La₂CoAg₃Si₄ (space group No. 21) by DFT (r2SCAN) (remark: not the ground state) -> mean separation ⟨d⟩ between cobalt and its 4 closest neighbors 2.451 angstrom
CoCuCrS4 (space group P222) by r2SCAN+rVV10 (remark: doubtful) -> mean separation ⟨d⟩ between cobalt and its 4 closest neighbors 2.196 angstrom
Ca2FeCo3Si2P2 (space group C2) by DFT (r2SCAN) -> mean separation ⟨d⟩ between cobalt and its 4 closest neighbors 2.234 angstrom, mean separation ⟨d⟩ between iron and its 4 closest neighbors 2.211 angstrom
Ba₂Ir₂CoRhB₄ (space group No. 21) by DFT (r2SCAN) -> mean separation ⟨d⟩ between cobalt and its 4 closest neighbors 2.023 angstrom